Q: What does WC give for GePdNi2Si2 [P4mm]?
A: The mean atomic volume is 13.4 Å³ per atom.

Q: What does MACE-MPA-0 (machine-learned potential) give for tetragonal LaYCuZn [P4mm, tetragonal]?
A: The G_Hill is 25.72 GPa, the aggregate Young's modulus Y (VRH) is 66.62 GPa, the elastic constant C11 is 76.31 GPa, the elastic constant C12 is 37.62 GPa, the elastic constant C13 is 43.06 GPa and the elastic constant C33 is 91.14 GPa.